- Ru-doped Σ27 (115)[11̄0] symmetric tilt grain boundary in fcc Cu, 1.0 solutes per nm² of boundary: PBEsol (remark: the same calculation in r2SCAN missed its lab check; may depend on the cell's size) impurity segregation energy at its preferred segregation site, relative to its preferred site in bulk copper (negative if bound) -0.19 eV